{"compound": "B2O6PtSr", "space_group": "R-3", "system": "under an applied pressure of 4 GPa", "method": "revPBE0", "computed band gap [eV]": 4.88}
{"compound": "Cd2MgS3", "space_group": "P3m1", "system": "(0001)-plane biaxial strain: +3.6%", "method": "HSE06@PBE", "computed band gap [eV]": 2.33}